We ran r2SCAN on a Ge-for-Si substitution in β-Si3N4 (zero net charge) and found that its displacement of Ge from the lattice site is 0.03 Å.